Calculated properties

crystal, space group, case, theory, remark, result, experimental value
YAgSe2, #12, -, r2SCAN meta-GGA, -, density 5.616 g/cm³; mean nearest-neighbour (NN) spacing 2.699 Å; a-axis length 15.57 Å; b lattice parameter 4.190 Å; unit-cell edge length c 7.216 Å; lattice parameter β (conventional cell) 117.0 degrees, "YAgSe2 (orthorhombic, AgErSe2 type, P212121): density = 5.79 g/cm³ (X-ray density)"
N-Nb2O5, -, -3.6% biaxial strain in the (001) plane, DFT (PBEsol), doubtful: the cell isn't fully relaxed, conduction-band effective mass 0.80 m_e, "Nb2O5 (α): electron mass = 4 m_e (oxygen-deficient, n-type, Seebeck effect)"
Nb2MoTe6, #12, -1% biaxial strain in the (100) plane, r2SCAN+D3(BJ), -, atomic volume 26.3 Å^3/atom, -
MgCdZn4Se6, #156, -, WC, -, conduction-band effective mass 0.10 m_e, -
BaLa2MnS5, #140, no spin, DFT (PBEsol), -, energy difference ΔE with respect to the ferromagnetically initialised state 1236 meV per Mn atom, -
PbZnSnS3, #156, -, DFT (PBEsol), -, lowest zone-centre optic mode frequency (negative when imaginary) 43.14 1/cm, -
ordered Mg0.25Hg0.75S0.5Se0.5, #160, -, r2SCAN meta-GGA, -, density 6.529 g/cm³; mean nearest-neighbour (NN) spacing 2.563 Å; a-axis length 4.252 Å; unit-cell edge length c 41.33 Å; mean bond length between the Hg site and its 4 nearest neighbours 2.617 Å, -
TiGeO4, #65, -, DFT (PBEsol), -, lowest zone-centre optic mode frequency (negative when imaginary) 110.8 1/cm, -
MgSn3PbSe5, #8, +0.5% uniaxial strain along [001], HSE06 hybrid DFT, -, "calculated direct gap E_g,dir 0.817 eV", -
BaLi4Sb2, #166, +4.5% shear strain between [0001] and [11-20], GW (G₀W₀@r2SCAN), -, energy at which optical absorption first reaches 10 per micrometre 2.280 eV; reflectivity R(λ = 589 nm) 31.87 %; n(589 nm) 3.591; optical constant k at λ = 589 nm 0.082; n(193 nm) 1.099; optical constant k at λ = 193 nm 2.128, -
Pd8Cu, I4/mmm, -, DFT (PBEsol), -, C33 246.1 GPa; C44 89.16 GPa; ν_VRH 0.360; aggregate compressional wave velocity V_P 4.885 km s⁻¹; transverse wave speed c_T in a polycrystalline solid 2.281 km s⁻¹; Debye temperature from elastic constants 315.5 K, -
CeGa, Cmcm, -, DFT-LDA, -, net magnetic moment μ 0.33 μB/atom, -
CuHf, Pm-3m, -, DFT (PBEsol), doubtful, net magnetic moment μ 0.07 μB/atom, -
Cr8Co6PdPt, P2/m, on the lattice of Ti8Co6PdPt, r2SCAN meta-GGA, -, net magnetic moment μ 1.68 μB/atom, -
V2AlN, #194, on the lattice of Ti2AlN, DFT (PBEsol), -, electronic DOS in a window of about ±0.2 eV centered on the Fermi energy 0.817 states/eV per atom, -
Ir2Co7Ni, #156, -, DFT (PBEsol), -, a-axis length 2.565 Å; unit-cell edge length c 20.01 Å; density 12.46 g/cm³; mean nearest-neighbour (NN) spacing 2.448 Å; minimum first-shell coordination distance d_min of Ir 2.565 Å; maximum distance from Ir to its first-shell neighbors 2.590 Å, -
K4CdAsP, R3m, -, PET-OMat-S (machine-learned potential), -, bulk modulus B 15 GPa, -
CaCdPH, #186, +2% biaxial strain in the (0001) plane, TASK, -, "calculated direct gap E_g,dir 2.207 eV", -
HAlSeO5, #15, on the lattice of HAlSO5, HSE06 hybrid DFT, -, "calculated direct gap E_g,dir 5.721 eV", -
Au2CdSiS3Se, #8, -, mBJ, -, conduction-band effective mass 0.63 m_e, -
RhCu7, #225, -1% biaxial strain in the (001) plane, r2SCAN+rVV10, -, electronic DOS in a window of about ±0.2 eV centered on the Fermi energy 0.427 states/eV per atom; E_strained − E_unstrained 1.151 meV atom⁻¹; mean in-plane stress (negative in compression) -1.653 GPa, -
V2CrRh5, #44, -, r2SCAN+rVV10, doubtful, E_f -0.31 eV atom⁻¹, -
Ag2MgC2O6, #148, -, r2SCAN meta-GGA, -, conduction-band effective mass 0.59 m_e, -
ordered Ge0.25Si0.75O2, #65, on the lattice of SnSi3O8, DFT (PBEsol), -, "lowest zone-centre optic mode frequency (negative when imaginary) 200.6 1/cm; mean clamped-ion dielectric constant 3.909; n_avg (long-wavelength limit, mean over directions) 1.977", -